Q: What does DFT (PBEsol) give for Ag$_4$Mg$_3$Ti (No. 123)?
A: The calculated E$_g$ is 0.00 eV.

Q: What does DFT (PBEsol) give for AlGa$_4$N$_2$Sb$_3$ (No. 160)?
A: The calculated E$_g$ is 0.00 eV.

Task: estimate the HISS result for CdLaMg$_4$ (No. 123).
Answer: calculated E$_g$ 0.00 eV

Q: What does mBJ give for AsCdLuS (No. 160)?
A: The calculated E$_g$ is 1.81 eV.

Q: What does PBEsol+SOC give for Fe$_3$Pb (No. 194)?
A: The calculated E$_g$ is 0.00 eV.

Task: estimate the hybrid DFT (HSE06) result for Ir$_5$RhSi$_4$ (No. 12).
Answer: calculated E$_g$ 0.00 eV

Q: What does mBEEF give for CLa$_2$Se (No. 194)?
A: The calculated E$_g$ is 0.37 eV.

Q: What does hybrid DFT (HSE06) give for ordered BaCaSi$_{0.5}$Ge$_{0.5}$Se$_4$ (No. 6) (keeping the Ba$_2$Ca$_2$SiGeS$_8$ lattice)?
A: The calculated E$_g$ is 2.43 eV.

Task: estimate the TASK result for the rubidium lithium scandium fluoride Rb₂LiScF₆ (Fm3̄m, no. 225).
Answer: calculated E$_g$ 8.31 eV

Q: What does hybrid DFT (HSE06) give for zinc selenide (+3% uniaxial strain parallel to [110])?
A: The calculated E$_g$ is 2.30 eV.
Experiment gives unstrained ZnSe (F-43m) a band gap of 2.58 eV (298 K, direct).

Task: estimate the hybrid DFT (HSE06) result for Co$_4$MnSc (No. 216) (keeping the YMnCo$_4$ lattice).
Answer: calculated E$_g$ 0.00 eV

Task: estimate the hybrid DFT (HSE06) result for zirconium molybdate (No. 15).
Answer: calculated E$_g$ 4.35 eV

Task: estimate the optB88-vdW result for GaMn$_5$ (No. 65).
Answer: calculated E$_g$ 0.00 eV

Task: estimate the QSGW result for titanium orthosilicate (No. 82) ((001) plane strained biaxially by +1.5%).
Answer: calculated E$_g$ 8.97 eV

Task: estimate the hybrid DFT (HSE06) result for CsH$_2$N (No. 11).
Answer: calculated E$_g$ 3.34 eV

Task: estimate the HSE12 result for NiB (Cmcm).
Answer: calculated E$_g$ 0.00 eV
When it is measured, the band gap is 0 eV (metallic, no gap).

Q: What does r2SCANh give for BiBr$_6$CsNa$_2$ (No. 146) ((0001) plane strained biaxially by +2.4%)?
A: The calculated E$_g$ is 4.41 eV.

Task: estimate the HSE12 result for CrTi$_2$ (No. 63).
Answer: calculated E$_g$ 0.00 eV

Q: What does r2SCAN-L give for BaMg$_2$PtSi (No. 107)?
A: The calculated E$_g$ is 0.00 eV.

Task: estimate the HSE12s result for Ba$_2$Bi$_2$O$_2$Te$_3$ (No. 12).
Answer: calculated E$_g$ 1.63 eV

Q: What does hybrid DFT (HSE06) give for Nb$_2$Rh$_3$W (No. 123)?
A: The calculated E$_g$ is 0.00 eV.

Task: estimate the hybrid DFT (HSE06) result for Sn2ZrF8 (C2/m) (-1.2% biaxial strain in the (001) plane).
Answer: calculated E$_g$ 4.88 eV

Q: What does hybrid DFT (HSE06) give for Ga$_2$ScSr (No. 38)?
A: The calculated E$_g$ is 0.00 eV.

Task: estimate the revTPSS result for Sc2Zr2Cu (I4/mmm).
Answer: calculated E$_g$ 0.00 eV